Computed values

Formula  Case  Method  Remark  Isotropic part of the ¹¹⁵In hyperfine tensor [MHz]  ¹¹⁵In hyperfine coupling tensor principal component (smallest in magnitude) [MHz]  Second-strongest principal hyperfine coupling to the indium-115 nucleus [MHz]  Principal value of A(¹¹⁵In) with the largest magnitude [MHz]
a-InGaZnO4  In atom (neighbours O at 2.18, 2.20, 2.22, 2.22, 2.25 and 2.32 Å; nearest metal Zn at 3.06 Å; 3.92 Å from the defect) at an O vacancy (charge +1; the missing O was bonded to 2 In and 2 Zn; nearest metals In at 2.1 Å, Zn at 2.4 Å, In at 2.4 Å, Zn at 2.8 Å and Zn at 3.8 Å)  LAK on r²SCAN geometries  not checked against measurements; a learned potential made the glass; it may ionize in a larger cell; the isotropic part lacks core polarization; this form is never the stable one in HSE06  329  326  326  336